DFT results

Crystal & System & Method & Result \\
\hline
initially bare Si(100), with buckled dimers (p(2×2)), then modified (added HCl: 5.1 per nm²) & recoil ejection of H from the surface, kick along the outward normal to the H atom, which has 1 H-Si bond to the surface and lies 0.81 Å below the highest atom, 1.18 nm² cell at 0 K, one trajectory after a recoil of 3.906 eV & r2SCAN molecular dynamics & E$_{⊥}$(H) at t = 2.05 fs 2.97 eV; E$_{⊥}$(H) at t = 4.59 fs 1.48 eV; E$_{⊥}$(H) at t = 8.18 fs 0.56 eV; E$_{⊥}$(H) at t = 14.9 fs 0.14 eV; E$_{⊥}$(H) at t = 49.8 fs 0.00 eV; E$_{⊥}$(H) at t = 73.58 fs 0.09 eV \\
HCl/Ge(100) at a coverage of 0.8 HCl per nm² (starting from the clean p(2×2) buckled-dimer surface) & recoil ejection of H from the surface, kick along the outward normal to the H atom, which has 1 H-Ge bond to the surface and lies 0.52 Å below the highest atom, 1.28 nm² cell at 0 K, one trajectory after a recoil of 3.266 eV & r2SCAN molecular dynamics & E$_{⊥}$(H) at t = 2.28 fs 2.23 eV; E$_{⊥}$(H) at t = 5.35 fs 0.96 eV; E$_{⊥}$(H) at t = 10 fs 0.43 eV; E$_{⊥}$(H) at t = 16.69 fs 0.21 eV \\